[r²SCAN+rVV10] amorphous HfO2 film surface carrying 6.7 fluorine atoms per nm², ligand transfer F* + AlCl3 → Cl* + AlFCl2, which hands Cl to a top Hf atom (originally bonded to 5 F and 1 O), surface unit cell of 1.19 nm² (remark: one patch of a glass that a learned potential made; the surface is metastable, as it has a lower form): d_Cl-Hf (new bond, product) = 2.35 Å